With r2SCAN+rVV10, we obtain for NiAl(110) on RuO2(110) an interfacial separation of 1.10 Å. With r2SCAN+rVV10, we obtain for Re(0001) on C49-type TiSi2(001) an interfacial separation of 1.88 Å. With r2SCAN+rVV10, we obtain for Ag(001) on diamond-type C(110) an interfacial separation of 2.01 Å. Calculations on Co(0001) on TaN(110) (rock salt structure) with r2SCAN+rVV10 yield an interfacial separation of 2.06 Å.